First-principles data

Within r²SCAN, CaMn2As2 (space group P21/m) is found to have a net magnetic moment of 1.7 μB/atom.

Within r²SCAN, GeHfO₃ (space group R3m) is found to have an elastic Debye temperature of 369.5 K.

Ta6Cd3Ag (space group Amm2) was studied in PBEsol, where its density of states within about 0.2 eV of the Fermi level equals 0.499 states/eV per atom, its shear modulus (Hill average) equals 65.76 GPa, its Young's modulus (Hill average) equals 170.6 GPa, its Poisson's ratio (Hill average) equals 0.297, its longitudinal speed of sound in a polycrystal equals 4.046 km/s and its transverse speed of sound in a polycrystal equals 2.173 km/s.

MnLi₅ (space group Cmmm) was studied in HSEsol (remark: not the ground state; doubtful: it relaxed to a cell whose proportions differ from the given one's by over 8%), where its volume equals 19 Å³/atom.